{"formula": "low-cristobalite SiO2(101) carrying 4.9 single silanol (≡Si–OH) sites per nm²", "case": "etch step (*O)SiF3 + HCl(g) + H2O(g) → *OH + H2O(g) + SiClF3(g) (HCl breaking the last Si-O back bond, with H2O as the proton's relay; once the site has reacted with 2 HF), 1.63 nm² cell", "xc": "HSE06-D3(BJ)//r2SCAN+rVV10 with a CCSD(T) cluster correction", "remark": "not checked against measurements; a proton is already shared or passed in the adsorbed state", "total adsorption energy of the two co-adsorbed reactants (negative for exothermic adsorption) [eV]": -0.90}